Simulation summary

At the PET-OMAD-S (machine-learned potential) level, Cd3MgS2Te2 (space group R3m) shows an elastic modulus C44 of 12.35 GPa, a νH of 0.360, a longitudinal wave velocity of the polycrystalline aggregate of 3.671 km/s, an isotropic aggregate VS of 1.718 km/s and an elastic Debye temperature θD of 187.8 K.
At the DFT-LDA level, hexagonal dinickel germanide (space group P6_3/mmc) (biaxially strained by +1% in the (11-20) plane, cell otherwise fixed) shows an electronic DOS in a window of about ±0.2 eV centered on the Fermi energy of 0.626 states/eV per atom.
At the vdW-DF-cx level, tetragonal NbAu4 (space group I4/m) (under uniaxial strain of -1.6% in the [001] direction) shows a volume per atom of 17.2 Å^3/atom.
At the SevenNet-0 (machine-learned potential) level, Sr3InO (space group Pm-3m) shows a volume per atom of 28.3 Å^3/atom.